1. (1 0 0)-oriented AuPb2I7 surface (space group P-1), 17.3 Å film: r²SCAN electron affinity (EA) 5.04 eV
2. Cu3AgTiTe4 (space group I222): r²SCAN strong-absorption onset (α = 10 μm⁻¹) 1.461 eV, reflectivity R(λ = 589 nm) 45.38 %, refractive index at a wavelength of 589 nm 3.689, extinction coefficient at 589 nm 2.243, refractive index at a wavelength of 193 nm 1.885, extinction coefficient at 193 nm 1.796